Relaxed structures from a DFT study of the reaction Ru(CH3)Cp(CO)2* → Ru(cyclo[CCHCHCHCH])(CH3)(CO)2* + H* on Ru(0001) precovered with 10.1 H per nm²

They can include metastable forms and reference structures, such as a clean host or a free molecule. Learned potentials proposed many of the starting structures, and made any amorphous part.

A slab (H16Ru100), relaxed in rev-vdW-DF2 with the first 50 atoms held:
116
Lattice="13.5531 0 0 -6.7765 11.7373 0 0 0 25" pbc="T T F"
Ru 0 1.565 6
Ru 2.711 1.565 6
Ru 5.421 1.565 6
Ru 8.132 1.565 6
Ru 10.842 1.565 6
Ru -1.355 3.912 6
Ru 1.355 3.912 6
Ru 4.066 3.912 6
Ru 6.777 3.912 6
Ru 9.487 3.912 6
Ru -2.711 6.26 6
Ru 0 6.26 6
Ru 2.711 6.26 6
Ru 5.421 6.26 6
Ru 8.132 6.26 6
Ru -4.066 8.607 6
Ru -1.355 8.607 6
Ru 1.355 8.607 6
Ru 4.066 8.607 6
Ru 6.776 8.607 6
Ru -5.421 10.955 6
Ru -2.711 10.955 6
Ru 0 10.955 6
Ru 2.711 10.955 6
Ru 5.421 10.955 6
Ru 1.355 0.782 8.138
Ru 4.066 0.782 8.138
Ru 6.777 0.782 8.138
Ru 9.487 0.782 8.138
Ru 12.198 0.782 8.138
Ru 0 3.13 8.138
Ru 2.711 3.13 8.138
Ru 5.421 3.13 8.138
Ru 8.132 3.13 8.138
Ru 10.843 3.13 8.138
Ru -1.355 5.477 8.138
Ru 1.355 5.477 8.138
Ru 4.066 5.477 8.138
Ru 6.777 5.477 8.138
Ru 9.487 5.477 8.138
Ru -2.711 7.825 8.138
Ru 0 7.825 8.138
Ru 2.711 7.825 8.138
Ru 5.421 7.825 8.138
Ru 8.132 7.825 8.138
Ru -4.066 10.172 8.138
Ru -1.355 10.172 8.138
Ru 1.355 10.172 8.138
Ru 4.066 10.172 8.138
Ru 6.777 10.172 8.138
Ru 0.002 1.564 10.271
Ru 2.715 1.564 10.27
Ru 5.427 1.563 10.258
Ru 8.13 1.564 10.258
Ru 10.843 1.565 10.268
Ru -1.356 3.912 10.269
Ru 1.358 3.911 10.27
Ru 4.069 3.912 10.273
Ru 6.777 3.912 10.252
Ru 9.486 3.912 10.268
Ru -2.711 6.263 10.265
Ru 0 6.261 10.258
Ru 2.712 6.262 10.259
Ru 5.423 6.258 10.253
Ru 8.135 6.261 10.259
Ru -4.061 8.603 10.262
Ru -1.349 8.609 10.262
Ru 1.355 8.607 10.269
Ru 4.064 8.607 10.257
Ru 6.777 8.607 10.269
Ru -5.418 10.953 10.269
Ru -2.705 10.951 10.258
Ru 0.001 10.953 10.27
Ru 2.708 10.953 10.258
Ru 5.422 10.955 10.268
Ru 6.78 0.772 12.328
Ru -2.672 7.845 12.346
Ru 0.001 7.833 12.326
Ru 2.701 7.832 12.327
Ru -1.343 10.164 12.326
Ru 1.345 10.165 12.328
Ru 1.361 0.781 12.395
Ru 4.102 0.762 12.362
Ru 9.455 0.764 12.361
Ru 12.195 0.78 12.392
Ru 0.002 3.132 12.393
Ru 2.714 3.128 12.393
Ru 5.442 3.099 12.366
Ru 8.111 3.099 12.363
Ru 10.847 3.127 12.392
Ru -1.341 5.507 12.361
Ru 1.359 5.514 12.362
Ru 4.049 5.512 12.367
Ru 6.759 5.467 12.382
Ru 9.511 5.487 12.391
Ru 5.384 7.821 12.363
Ru 8.151 7.838 12.391
Ru -4.03 10.168 12.363
Ru 4.034 10.152 12.362
Ru 6.779 10.173 12.392
H 4.114 2.324 13.423
H 9.44 2.323 13.419
H 12.189 2.349 13.438
H 1.361 2.352 13.438
H -2.713 4.717 13.427
H 5.434 4.705 13.41
H 8.111 4.689 13.398
H 0.007 4.754 13.421
H 2.713 4.75 13.424
H 6.759 7.029 13.399
H -4.048 7.054 13.422
H -5.404 9.378 13.427
H 5.376 9.363 13.42
H -4.013 11.714 13.423
H 4.012 11.706 13.414
H 6.773 11.729 13.437
